First-principles data

Task: estimate the DFT-PBEsol result for ordered Cd₀.₅Zn₀.₅Te in No. 122.
Answer: a-axis lattice constant 6.295 Å, cell length c 12.47 Å, density 5.818 g/cm³, mean nearest-neighbour (NN) spacing 2.677 Å and average bond length from Zn to its 4 closest atoms 2.633 Å

Q: What does PBE+D3(BJ) give for a sheet of InGaSe2?
A: The a-axis lattice constant is 3.891 Å, the mean nearest-neighbour (NN) spacing is 2.572 Å and the z_max − z_min of the atomic positions is 5.127 Å.

Task: estimate the PBE+D3(BJ) result for a sheet of Cd2AsI (two layers, turned 180°, I over a hollow).
Answer: a-axis lattice constant 4.501 Å, mean nearest-neighbour (NN) spacing 2.689 Å, z_max − z_min of the atomic positions 11.39 Å and distance between the centres of the two layers 7.264 Å

Task: estimate the DFT-PBEsol result for CdLiB₂ in No. 164 (4 + 4 superlattice) (remark: doubtful).
Answer: a-axis lattice constant 4.168 Å and average bond length from Li to its 3 closest atoms 2.426 Å

Q: What does PBE+D3(BJ) give for a sheet of WS₂ (two layers, turned 180°, S over a hollow)?
A: The a-axis lattice constant is 3.159 Å, the mean nearest-neighbour (NN) spacing is 2.409 Å, the z_max − z_min of the atomic positions is 9.297 Å and the distance between the centres of the two layers is 6.146 Å.

Task: estimate the DFT-PBEsol result for TiPbN₂ in No. 46.
Answer: a-axis lattice constant 5.914 Å, unit cell dimension b 8.028 Å, cell length c 5.274 Å, density 7.510 g/cm³, mean nearest-neighbour (NN) spacing 2.020 Å and average bond length from Ti to its 4 closest atoms 1.921 Å

Task: estimate the PBE+D3(BJ) result for a sheet of ordered GaTe₀.₅Se₀.₅ (two layers, turned 180°, Se over a hollow).
Answer: a-axis lattice constant 3.938 Å, mean nearest-neighbour (NN) spacing 2.519 Å, z_max − z_min of the atomic positions 12.95 Å and distance between the centres of the two layers 8.042 Å

Q: What does DFT-PBEsol give for ordered Ga₁.₅Al₀.₅NP in No. 8?
A: The a-axis lattice constant is 12.91 Å, the unit cell dimension b is 3.501 Å, the cell length c is 6.055 Å, the density is 4.457 g/cm³, the mean nearest-neighbour (NN) spacing is 2.057 Å and the β angle of the conventional unit cell is 117.4 °.

Q: What does DFT-PBE give for BiCdBaF in No. 129?
A: The a-axis lattice constant is 4.709 Å, the cell length c is 9.976 Å, the density is 7.171 g/cm³, the mean nearest-neighbour (NN) spacing is 2.878 Å and the average bond length from Bi to its 4 closest atoms is 3.036 Å.

Q: What does PBE+D3(BJ) give for a sheet of BiSbSeTe₂ (two layers, turned 180°, Te over Bi)?
A: The a-axis lattice constant is 4.225 Å, the mean nearest-neighbour (NN) spacing is 2.977 Å, the z_max − z_min of the atomic positions is 17.42 Å and the distance between the centres of the two layers is 10.06 Å.

Task: estimate the PBE+D3(BJ) result for a sheet of GaS (two layers, turned 180°, S over a hollow).
Answer: a-axis lattice constant 3.606 Å, mean nearest-neighbour (NN) spacing 2.356 Å, z_max − z_min of the atomic positions 12.38 Å and distance between the centres of the two layers 7.708 Å

Q: What does PBE+D3(BJ) give for a sheet of PtSe₂ (two layers, parallel, Se over a deeper Se)?
A: The a-axis lattice constant is 3.734 Å, the mean nearest-neighbour (NN) spacing is 2.518 Å, the z_max − z_min of the atomic positions is 7.593 Å and the distance between the centres of the two layers is 4.970 Å.